Computed values

## Sb2SeTe2 (P-1), sheet, 2 layers
PBEsol+D3(BJ) results
E_vac − E_VBM: 4.97 eV

## YFBr2, neutral Br vacancy (V_Br) in a sheet, periodic cell with 36 atoms
HSE12s results
remark: doubtful
E_vac − E_VBM: 3.93 eV

## KZnP (P63/mmc), (11-20) surface, 6.1 Å film
PBEsol+D3(BJ) results
E_vac − E_VBM: 3.73 eV

## Na2Li2SrP2 (R-3m), (11-20) face, 11.1 Å thin film
HSE06 results
E_vac − E_VBM: 3.88 eV